Simulation summary

r2SCAN predicts that ZnNi14Ta (space group P4/mmm) has an average Bader volume of Ta of 12.3 Å3, an average Bader volume of Ni of 11.0 Å3 and an average Bader volume of Zn of 10.4 Å3.
r2SCAN predicts that SnAuCa2 (space group P4/mmm) has an average Bader volume of Ca of 14.4 Å3, an average Bader volume of Au of 33.9 Å3 and an average Bader volume of Sn of 40.1 Å3.
r2SCAN predicts that GdZn3As3 (space group P63/mmc) has an average Bader volume of Gd of 17.7 Å3, an average Bader volume of Zn of 15.7 Å3 and an average Bader volume of As of 28.6 Å3.
r2SCAN predicts that Cu3PtLa2As4 (space group P-4m2) has an average Bader volume of La of 21.3 Å3, an average Bader volume of Pt of 21.4 Å3, an average Bader volume of Cu of 13.4 Å3 and an average Bader volume of As of 20.8 Å3.